Calculations on tetragonal MgZnCdSnSe4 [I-4, No. 82] with DFT-PBEsol yield a calculated VBM–CBM gap of 1.02 eV. With DFT-HSE06, we obtain for monoclinic In2Al2N3P [Cm, No. 8] (under uniaxial strain of +0.5% in the [001] direction) a calculated VBM–CBM gap of 0.55 eV. Calculations on CsZnBiF6 [P312] (-1% biaxial strain in the (10-10) plane) with r2SCANh yield a calculated VBM–CBM gap of 5.76 eV. Calculations on hexagonal Mg5HgO6 [P-6m2, No. 187] with DFT-HSE06 yield a calculated VBM–CBM gap of 1.10 eV. With HISS, we obtain for trigonal GeSb4Se7 [P-3m1, No. 164] (sheared by +1.5% between the [1-100] and [0001] axes) a calculated VBM–CBM gap of 0.49 eV. Calculations on rhombohedral KLiTlSb [R3m, No. 160] with SCAN yield a calculated VBM–CBM gap of 0.37 eV. Calculations on Pd2AgZn [Fm-3m] (at 16 GPa) with MS2 yield a calculated VBM–CBM gap of 0.00 eV. Calculations on trigonal CaIr2O6 [P-31m, No. 162] (with the lattice vectors of BaIr2O6) with vdW-DF2 yield a calculated VBM–CBM gap of 0.00 eV. Calculations on tetragonal AuIn3As2Te2 [P-4m2, No. 115] (at 8 gigapascals) with r2SCAN+D4+SOC (remark: doubtful: so small a gap may close between the k-points) yield a calculated VBM–CBM gap of 0.01 eV. Calculations on trigonal MgPb3Sn2Se6 [P3m1, No. 156] with optB86b-vdW (remark: doubtful: the gap is so narrow that the bands may be crossed or inverted) yield a calculated VBM–CBM gap of 0.03 eV. Calculations on trigonal Ba2SrZrAl2O9 [P-3m1, No. 164] with DFT-HSE06 yield a calculated VBM–CBM gap of 0.00 eV. Calculations on In3Ga2As5 [R3m] (-1.5% biaxial strain in the (0001) plane) with N12 yield a calculated VBM–CBM gap of 0.00 eV.